| Formula | Space group | Case | Functional | Remark | Result |
|---|---|---|---|---|---|
| titanium nickel silicide TiNi₃Si₈ | R3̄m | - | r²SCAN | - | length of lattice vector a 3.725 Å; cell parameter along the c axis 41.37 Å |
| AgH3NBr | P21/m | C substituting for N, 1 in 12 | HSEsol | - | calculated gap between the highest occupied and lowest unoccupied levels 1.780 eV; M_tot per cell 1 μB; largest local magnetic moment (spin contribution) 0.301 μB |
| ZrAuGa2 | P4/mmm | neutral Zr-on-Au antisite, 32-atom cell, from the pure elements | MS0 | doubtful: it includes the strain energy of another functional's geometry | formation enthalpy 0.57 eV |
| BaIn3Bi | - | (100) film, about 7 Å thick, with Pb for the outermost In | SOGGA | - | calculated band gap 0.00 eV |